First-principles data

AuCuIn6Ni4 in Immm, orthorhombic by PET-OMat-S (machine-learned potential) → V/N 18.7 A^3/atom
BiSSbTe2 in R3m, rhombohedral by PBE+D3(BJ) → V/N 29.3 A^3/atom